Calculated properties

* Sr4Pd3Sn (Pmm2): PBEsol DOS near EF (about ±0.2 eV) 0.578 states/eV per atom
* C3HfTa2V (R3m, #160), -2% biaxial strain in the (0001) plane: r2SCAN DOS near EF (about ±0.2 eV) 0.650 states/eV per atom, energy difference ΔE with respect to the unstrained lattice 14.90 meV/atom, direction-averaged in-plane stress σip (positive for tension) -10.41 GPa
* fcc Al: PBEsol DOS near EF (about ±0.2 eV) 0.387 states/eV per atom, average Fermi velocity 14.78 10⁵ m/s, VRH shear modulus G 35.13 GPa, modulus of elasticity (Hill average) 92.35 GPa, Poisson's ratio (Hill) 0.315, aggregate compressional wave velocity VP 6.858 km s⁻¹; vs experiment: shear modulus = 25.5 GPa (293 K, 99.99% purity), Young's modulus = 70 GPa (bulk), Poisson's ratio = 0.34 (face-centered cubic), longitudinal speed of sound = 6350 m/s (ultrasonic)
* NbPb2S5Se (P3m1): LDA DOS near EF (about ±0.2 eV) 0.359 states/eV per atom
* Fe2In3 (P-3m1), +2% biaxial strain in the (0001) plane, other dimensions held: PBEsol+SOC DOS near EF (about ±0.2 eV) 0.546 states/eV per atom, max. atomic spin moment ms 2.295 μB, max. abs. orbital moment on a single atom 0.105 μB
* AuPdPtZn (I4/mmm, #139): vdW-DF2 DOS near EF (about ±0.2 eV) 0.321 states/eV per atom
* CuIn2Yb (Cmcm, #63): HSE06 (remark: doubtful) DOS near EF (about ±0.2 eV) 0.256 states/eV per atom
* InMg2N (R-3m, #166): LDA+SOC DOS near EF (about ±0.2 eV) 0.228 states/eV per atom, average Fermi velocity 6.433 10⁵ m/s
* FeCo4Ga3 (R-3m): PBEsol DOS near EF (about ±0.2 eV) 0.462 states/eV per atom, spin polarisation of the electronic states near the Fermi level 45.28 %, max. atomic spin moment ms 2.725 μB
* GaHfSb2Zr5 (Amm2, #38), -2% biaxial strain in the (001) plane: HSE06 DOS near EF (about ±0.2 eV) 0.263 states/eV per atom, energy difference ΔE with respect to the unstrained lattice 12.52 meV/atom, direction-averaged in-plane stress σip (positive for tension) -4.695 GPa
* S4Sn3Te2 (P3m1, #156): SCAN+rVV10 DOS near EF (about ±0.2 eV) 0.264 states/eV per atom
* Al2Ir3Ta (P4/mmm, #123), at 5 GPa: TPSS DOS near EF (about ±0.2 eV) 0.261 states/eV per atom
* Al6Zr (Fm-3m, #225): r2SCAN (remark: doubtful) DOS near EF (about ±0.2 eV) 0.452 states/eV per atom
* HfRh (P4/mmm, #123): PBEsol DOS near EF (about ±0.2 eV) 0.961 states/eV per atom, average Fermi velocity 5.147 10⁵ m/s, elastic stiffness c11 177.9 GPa, elastic stiffness c12 197.3 GPa, elastic stiffness c13 199.3 GPa, elastic stiffness c33 201.9 GPa
* AuCu5 (P-62m, #189): BLYP DOS near EF (about ±0.2 eV) 0.305 states/eV per atom
* Pd2Si4TiZr (Pm, #6), +1.5% biaxial strain in the (001) plane: LDA DOS near EF (about ±0.2 eV) 0.422 states/eV per atom
* YCu2Sn2 (P4/nmm): HSE06 DOS near EF (about ±0.2 eV) 0.264 states/eV per atom
* CrPS3 (C2/m, #12), on the lattice of CrPSe3: rev-vdW-DF2 DOS near EF (about ±0.2 eV) 0.417 states/eV per atom, spin polarisation of the electronic states near the Fermi level -27.51 %, max. atomic spin moment ms 2.774 μB
* VTaSiC3 (P3m1), +1% uniaxial strain along [1-100], other dimensions held: LAK DOS near EF (about ±0.2 eV) 0.415 states/eV per atom
* Ge3InIr4Mg2 (P-4m2, #115): r2SCAN (remark: doubtful) DOS near EF (about ±0.2 eV) 0.287 states/eV per atom
* AlHf2N5TiW (Imm2, #44), -1% uniaxial strain along [010]: PBEsol DOS near EF (about ±0.2 eV) 0.388 states/eV per atom, energy difference ΔE with respect to the unstrained lattice 1.926 meV/atom, applied uniaxial stress (σ > 0 for tension) -6.060 GPa
* Ag4La5Sn (P4/mmm, #123): LDA DOS near EF (about ±0.2 eV) 1.087 states/eV per atom
* Co2N (P4_2/mnm, #136): BLYP DOS near EF (about ±0.2 eV) 1.010 states/eV per atom
* Hg3MgSe3Te (Pmm2, #25): r2SCAN DOS near EF (about ±0.2 eV) 0.362 states/eV per atom
* BHf4O3 (Pm-3m, #221), on the lattice of Hf4BN3: revTPSS DOS near EF (about ±0.2 eV) 0.429 states/eV per atom
* Se3Sr4 (R-3m, #166), on the lattice of Ca4Se3: BEEF-vdW DOS near EF (about ±0.2 eV) 0.272 states/eV per atom
* La4Rh4InPb (C2/m): PBEsol DOS near EF (about ±0.2 eV) 0.783 states/eV per atom
* Ge2P2Sr (R-3m, #166): r2SCAN DOS near EF (about ±0.2 eV) 0.045 states/eV per atom
* AlFe4GaLa4 (C2, #5): HSEsol DOS near EF (about ±0.2 eV) 0.454 states/eV per atom, spin polarisation of the electronic states near the Fermi level -23.30 %, max. atomic spin moment ms 3.038 μB
* C2Pd2Pt (C2, #5), -4.5% biaxial strain in the (010) plane: PBEsol DOS near EF (about ±0.2 eV) 0.391 states/eV per atom, energy difference ΔE with respect to the unstrained lattice 33.19 meV/atom, direction-averaged in-plane stress σip (positive for tension) -10.43 GPa
* infinite-layer CuO2Sr (P4/mmm, #123), +0.75% uniaxial strain along [001]: HISS DOS near EF (about ±0.2 eV) 0.134 states/eV per atom, energy difference ΔE with respect to the unstrained lattice 0.424 meV/atom, applied uniaxial stress (σ > 0 for tension) 1.339 GPa
* CaCu3Si2 (P6/mmm, #191): PBEsol DOS near EF (about ±0.2 eV) 0.362 states/eV per atom, VRH shear modulus G 55.35 GPa, modulus of elasticity (Hill average) 141.1 GPa, elastic stiffness c11 160.1 GPa, elastic stiffness c12 68.62 GPa, elastic stiffness c13 61.58 GPa